DFT results

romarchite (SnO), Na substituting for Sn next to the O vacancy, charge +1, atom: Na with 3 O at 2.27 to 2.31 Å, part of the defect by PBEsol ΔSCF on r2SCAN geometries (remark: such values missed their lab check, which had only other elements) => Na 1s XPS chemical shift vs. Na on the Sn site (q = -1) 0.73 eV